DFT results

compound & space group & system & method & remark & result \\
\hline
C4H4I2 & P-1 & B on C's site & r2SCAN+rVV10, against HSE06's band edges & - & trap depth of the deepest defect level, relative to the nearest band edge 1.34 eV; depth of the impurity acceptor level above the top of the valence band 2.13 eV \\
As₂Te₂Se & No. 166 & Hᵢ center & r2SCAN+rVV10, against HSE06's band edges & relaxed again to a volume 8% larger than its try's & trap depth of the deepest defect level, relative to the nearest band edge 0.37 eV; donor ionisation energy (EC − ED) 0.37 eV; acceptor level above the VBM 0.45 eV; E_f(H_i⁺, EF = E_VBM) 1.12 eV \\
Sr₂Al₂O₅ & No. 46 & Fᵢ center & r2SCAN, against HSE06's band edges & - & trap depth of the deepest defect level, relative to the nearest band edge 0.95 eV; acceptor level above the VBM 0.95 eV \\
In₃GaO₆ & No. 206 & Geᵢ center & r2SCAN, against HSE06's band edges & - & trap depth of the deepest defect level, relative to the nearest band edge 0.76 eV \\
MgB₇ & No. 74 & Alᵢ center & r2SCAN, against HSE06's band edges & - & trap depth of the deepest defect level, relative to the nearest band edge 0.79 eV \\
AcOCl & No. 129 & Hᵢ center & r2SCAN+rVV10, against HSE06's band edges & - & trap depth of the deepest defect level, relative to the nearest band edge 1.75 eV; donor ionisation energy (EC − ED) 1.75 eV; acceptor level above the VBM 3.97 eV; E_f(H_i⁺, EF = E_VBM) -1.68 eV \\
Cu2Nb8O21 & C2/m & interstitial Al & r2SCAN, against HSE06's band edges & - & trap depth of the deepest defect level, relative to the nearest band edge 0.50 eV \\
Cu2MoO4 & Fddd & Zr on Mo's site & r2SCAN, against HSE06's band edges & - & trap depth of the deepest defect level, relative to the nearest band edge 1.19 eV \\